DFT results

| Crystal | Space group | Method | Remark | ΔH_mix relative to Sc₄AsS₂ (Cmcm) and Sc₄PS₂ (Cmcm) [meV per atom] |
|---|---|---|---|---|
| AsPS₄Sc₈ | #38 | r2SCAN meta-GGA | doubtful: the cell and its end members may not have kept one structure | -1.015 |